First-principles data

According to r2SCAN, In1 O6 Sb1 Zn2 in R3 has a density of 6.79 g/cm^3, a formation energy with respect to competing phases of 13 meV per atom and a cohesion energy of 4.17 eV/atom.
At the r2SCAN level, Hf4 Os3 Zn1 in R-3m shows a density of 16.23 g/cm^3, a formation energy with respect to competing phases of 13 meV per atom, a cohesion energy of 7.05 eV/atom and a density of states at the Fermi energy of 0.15 per eV per atom.
According to r2SCAN, Mg1 O1 Sc3 in P3m1 has a density of 3.08 g/cm^3, a formation energy with respect to competing phases of 84 meV per atom, a cohesion energy of 4.57 eV/atom and a density of states at the Fermi energy of 0.47 per eV per atom.
According to r2SCAN, Ge1 Ta8 in R-3 has a density of 15.80 g/cm^3, a cohesion energy of 7.54 eV/atom and a density of states at the Fermi energy of 1.043 per eV per atom.
At the r2SCAN+U level, Al1 Fe1 Na2 O4 in Pc shows a density of 3.08 g/cm^3 and a formation energy with respect to competing phases of 28 meV per atom.
According to r2SCAN+rVV10, Be2SiC2 in P42/nmc has a density of 2.85 g/cm^3, a formation energy with respect to competing phases of 187 meV per atom and a cohesion energy of 5.72 eV/atom.
According to r2SCAN, Al2 Cu2 O5 S2 Sr3 in I4/mmm has a density of 5.11 g/cm^3, a formation energy with respect to competing phases of 51 meV per atom and a cohesion energy of 5.37 eV/atom.
At the r2SCAN level, Cu2 Dy1 Si2 in I4/mmm shows a density of 7.42 g/cm^3, a formation energy with respect to competing phases of -122 meV per atom and a density of states at the Fermi energy of 0.23 per eV per atom.
At the vdW-DF-cx level, Mg2 N1 Sc2 in P-3m1 shows a density of 2.73 g/cm^3, a formation energy with respect to competing phases of 20 meV per atom and a density of states at the Fermi energy of 0.92 per eV per atom.
According to r2SCAN+rVV10, NaSc6Bi3 in P4mm has a density of 6.28 g/cm^3, a cohesion energy of 3.88 eV/atom and a density of states at the Fermi energy of 0.69 per eV per atom.
According to r2SCAN, In1 N1 S1 Zn1 in Pca21 has a density of 5.40 g/cm^3, a formation energy with respect to competing phases of 31 meV per atom and a cohesion energy of 3.41 eV/atom.
At the r2SCAN level, Cu3 Ga1 Y2 in Fmmm shows a density of 6.41 g/cm^3, a formation energy with respect to competing phases of 39 meV per atom, a cohesion energy of 4.17 eV/atom and a density of states at the Fermi energy of 0.62 per eV per atom.